Relaxed structures from a DFT study of a recoiling Mo atom in MoS2; 2H polytype, bonded to 6 S, 150-atom cell at 0 K, at r2SCAN+rVV10's lattice, 16° from pointing at a bonded neighbour, on a line that passes 0.7 Å from the S atom 2.3 Å ahead

They can include metastable forms, forms that only their symmetry keeps from distorting, and reference structures, such as a clean host or a free molecule. Many lattices were held, and may come from another functional. Learned potentials proposed many of the starting structures, and made any amorphous part.

A supercell after a recoil (50 Mo and 100 S atoms), relaxed in r2SCAN:
150
Lattice="6.3464 5.4961 -12.4355 1.5866 8.2442 12.4355 15.8659 0 0" pbc="T T T"
Mo 7.975 4.718 -9.466
Mo 20.564 4.723 -9.478
Mo 11.12 4.688 -9.432
Mo 14.263 4.7 -9.438
Mo 17.409 4.691 -9.44
Mo 9.525 7.387 -9.359
Mo 19.009 7.382 -9.406
Mo 12.69 7.454 -9.392
Mo 15.841 7.456 -9.423
S 6.337 3.845 -7.94
S 9.523 3.76 -7.902
S 12.688 3.768 -7.885
S 15.839 3.79 -7.88
S 19.018 3.793 -7.899
S 7.943 6.494 -7.889
S 14.274 6.522 -7.868
S 17.399 6.513 -7.882
S 20.558 6.501 -7.911
S 11.128 6.499 -7.845
S 17.392 4.668 -4.966
S 4.758 4.676 -4.895
S 14.138 4.688 -4.872
S 15.759 7.463 -4.874
S 19.014 7.454 -4.893
S 7.896 4.67 -4.813
S 11.029 4.667 -4.794
S 6.314 7.428 -4.828
S 9.468 7.417 -4.797
S 12.619 7.427 -4.798
S 7.879 10.152 -4.801
S 11.049 10.154 -4.794
S 14.21 10.179 -4.799
S 17.394 10.184 -4.815
S 20.582 10.17 -4.815
Mo 3.157 3.722 -3.406
Mo 15.749 3.697 -3.449
Mo 17.386 6.552 -3.399
Mo 12.62 3.742 -3.256
Mo 6.293 3.755 -3.283
Mo 4.701 6.494 -3.317
Mo 7.876 6.497 -3.256
Mo 14.228 6.501 -3.278
Mo 6.289 9.244 -3.252
Mo 18.988 9.246 -3.284
Mo 15.804 9.255 -3.27
Mo 9.457 3.75 -3.239
Mo 11.048 6.496 -3.238
Mo 9.463 9.244 -3.239
Mo 12.637 9.249 -3.238
S 17.342 4.635 -2.095
S 3.105 1.946 -1.775
S 15.797 1.93 -1.802
S 4.666 4.658 -1.773
S 15.838 7.405 -1.755
S 18.965 7.388 -1.774
S 6.273 1.931 -1.713
S 9.458 1.919 -1.683
S 12.643 1.904 -1.712
S 14.284 4.616 -1.736
S 7.856 4.666 -1.701
S 11.05 4.66 -1.687
S 6.264 7.398 -1.72
S 9.455 7.411 -1.687
S 12.655 7.405 -1.7
S 20.56 10.15 -1.703
S 7.869 10.164 -1.692
S 11.049 10.168 -1.686
S 14.232 10.162 -1.691
S 17.403 10.15 -1.713
S 17.233 4.388 -0.064
Mo 15.154 4.261 0.701
S 1.709 0.984 1.42
S 14.134 0.964 1.383
S 11.101 6.522 1.445
S 14.359 6.484 1.409
S 9.504 9.28 1.431
S 12.689 9.257 1.431
S 15.866 9.3 1.443
S 11.137 12.011 1.434
S 14.275 12.033 1.433
S 17.424 12.027 1.435
S 20.573 11.999 1.44
S 7.926 12.072 1.428
S 4.773 1.046 1.487
S 11.05 1.034 1.458
S 7.906 1.058 1.464
S 12.811 3.739 1.5
S 6.312 3.811 1.518
S 9.528 3.812 1.48
S 4.749 6.52 1.529
S 7.91 6.529 1.478
S 17.522 6.665 1.498
S 6.332 9.273 1.46
S 19.038 9.279 1.475
S 3.195 3.75 1.621
S 15.809 3.05 2.626
Mo 17.295 4.854 2.947
Mo 7.932 4.709 3.041
Mo 11.142 4.725 3.018
Mo 12.677 7.436 2.997
Mo 6.341 7.461 3.044
Mo 9.518 7.454 2.998
Mo 15.876 7.491 3.021
Mo 7.926 10.219 2.98
Mo 11.107 10.182 2.977
Mo 14.269 10.197 2.983
Mo 17.439 10.212 3.008
Mo 20.609 10.196 3.014
Mo 4.745 4.721 3.112
Mo 14.361 4.84 3.117
Mo 19.054 7.489 3.083
S 9.511 9.3 4.535
S 12.679 9.275 4.533
S 2.994 3.788 4.57
S 6.349 3.784 4.618
S 9.547 3.797 4.569
S 12.773 3.751 4.578
S 11.109 6.543 4.559
S 17.397 6.539 4.602
S 4.766 6.56 4.639
S 7.948 6.552 4.577
S 14.303 6.615 4.632
S 6.359 9.319 4.561
S 15.846 9.319 4.556
S 19.023 9.329 4.594
S 4.726 10.105 7.542
S 17.37 10.076 7.519
S 3.121 7.376 7.611
S 6.302 7.396 7.628
S 9.464 7.418 7.642
S 12.629 7.415 7.639
S 15.798 7.38 7.617
S 7.896 10.154 7.616
S 11.045 10.164 7.641
S 14.189 10.157 7.618
Mo 3.117 9.24 9.116
Mo 15.795 9.224 9.139
Mo 1.528 6.492 9.178
Mo 4.707 6.495 9.184
Mo 7.879 6.503 9.196
Mo 11.049 6.501 9.191
Mo 14.22 6.492 9.184
Mo 6.291 9.242 9.154
Mo 9.462 9.249 9.192
Mo 12.628 9.244 9.191
S 3.116 7.439 10.713
S 6.285 7.431 10.736
S 12.637 7.41 10.746
S 15.808 7.418 10.727
S 9.464 7.419 10.75

A supercell after a recoil (50 Mo and 100 S atoms), relaxed in r2SCAN:
150
Lattice="6.3464 5.4961 -12.4355 1.5866 8.2442 12.4355 15.8659 0 0" pbc="T T T"
Mo 7.892 4.68 -9.429
Mo 11.064 4.676 -9.402
Mo 14.247 4.672 -9.386
Mo 17.433 4.674 -9.407
Mo 20.608 4.68 -9.433
Mo 9.458 7.428 -9.374
Mo 12.653 7.423 -9.425
Mo 15.841 7.423 -9.427
Mo 19.042 7.429 -9.381
Mo 22.183 7.475 -9.33
S 6.317 3.746 -7.89
S 9.465 3.761 -7.866
S 19.035 3.761 -7.871
S 11.074 6.507 -7.858
S 14.247 6.524 -7.871
S 17.425 6.507 -7.866
S 12.643 3.799 -7.814
S 15.851 3.798 -7.818
S 7.879 6.481 -7.831
S 20.619 6.482 -7.836
S 15.844 7.422 -5.001
S 14.23 4.589 -4.918
S 17.456 4.59 -4.916
S 12.581 7.445 -4.915
S 19.108 7.444 -4.909
S 14.194 10.239 -4.918
S 17.495 10.238 -4.912
S 4.765 4.662 -4.811
S 7.909 4.674 -4.775
S 11.055 4.66 -4.811
S 6.354 7.432 -4.786
S 9.466 7.433 -4.791
S 7.909 10.182 -4.761
S 11.045 10.196 -4.802
S 20.64 10.194 -4.795
Mo 14.194 6.472 -3.469
Mo 17.493 6.47 -3.466
Mo 15.843 9.327 -3.473
Mo 3.15 3.751 -3.283
Mo 12.671 3.752 -3.282
Mo 15.844 3.763 -3.324
Mo 4.746 6.511 -3.276
Mo 11.076 6.513 -3.281
Mo 12.672 9.255 -3.321
Mo 19.014 9.254 -3.315
Mo 6.324 3.758 -3.228
Mo 9.495 3.759 -3.227
Mo 7.91 6.506 -3.222
Mo 6.325 9.255 -3.222
Mo 9.496 9.255 -3.226
S 15.842 7.422 -2.148
S 14.27 4.733 -1.801
S 17.417 4.731 -1.8
S 12.725 7.407 -1.799
S 18.961 7.404 -1.793
S 14.301 10.135 -1.802
S 17.382 10.132 -1.798
S 6.322 1.928 -1.669
S 9.494 1.929 -1.668
S 3.148 1.953 -1.686
S 12.675 1.954 -1.684
S 15.844 1.979 -1.705
S 4.712 4.686 -1.708
S 7.908 4.674 -1.668
S 11.107 4.689 -1.711
S 6.304 7.415 -1.681
S 9.518 7.415 -1.685
S 11.125 10.15 -1.704
S 7.911 10.162 -1.657
S 20.562 10.151 -1.699
S 15.847 7.476 -0.282
S 7.9 6.504 1.444
S 7.905 12.011 1.439
S 4.696 1.017 1.483
S 7.9 0.991 1.469
S 11.107 1.016 1.479
S 1.516 1.088 1.5
S 14.296 1.089 1.495
S 3.03 3.764 1.542
S 6.283 3.756 1.458
S 9.515 3.759 1.456
S 12.773 3.765 1.535
S 4.684 6.502 1.494
S 11.119 6.504 1.491
S 6.298 9.249 1.451
S 9.509 9.25 1.45
S 12.703 9.227 1.532
S 18.967 9.222 1.534
S 11.081 12.001 1.466
S 14.249 11.97 1.517
S 17.418 11.969 1.516
S 20.592 11.999 1.463
S 14.279 6.406 1.673
S 17.391 6.403 1.677
S 15.835 9.269 1.68
Mo 4.709 4.669 3.04
Mo 7.899 4.671 2.994
Mo 11.094 4.67 3.035
Mo 6.313 7.416 3.008
Mo 9.489 7.417 3.005
Mo 7.904 10.167 2.989
Mo 11.074 10.166 3.03
Mo 20.598 10.165 3.029
Mo 12.659 7.404 3.113
Mo 19.011 7.401 3.116
Mo 14.233 10.176 3.136
Mo 17.436 10.175 3.135
Mo 14.284 4.626 3.193
Mo 17.385 4.625 3.199
Mo 15.834 7.384 3.201
S 7.902 6.501 4.548
S 12.638 3.743 4.644
S 6.324 3.757 4.558
S 9.478 3.758 4.553
S 4.77 6.491 4.603
S 11.034 6.493 4.595
S 6.335 9.251 4.555
S 9.472 9.25 4.555
S 12.615 9.257 4.643
S 19.055 9.257 4.642
S 3.166 3.742 4.655
S 15.835 3.709 4.725
S 14.21 6.47 4.726
S 17.458 6.471 4.73
S 15.835 9.273 4.707
S 6.299 7.446 7.641
S 12.692 7.446 7.649
S 9.498 7.456 7.624
S 4.745 10.143 7.641
S 14.248 10.141 7.645
S 17.432 10.128 7.631
S 3.142 7.419 7.673
S 15.851 7.418 7.675
S 7.912 10.173 7.659
S 11.081 10.173 7.663
Mo 1.564 6.509 9.235
Mo 4.738 6.511 9.209
Mo 7.901 6.513 9.151
Mo 11.09 6.512 9.156
Mo 14.256 6.511 9.213
Mo 3.154 9.257 9.208
Mo 6.324 9.257 9.209
Mo 9.496 9.258 9.207
Mo 12.669 9.258 9.214
Mo 15.842 9.258 9.209
S 6.343 7.412 10.75
S 9.494 7.398 10.726
S 3.16 7.433 10.777
S 12.65 7.412 10.753
S 15.835 7.433 10.778
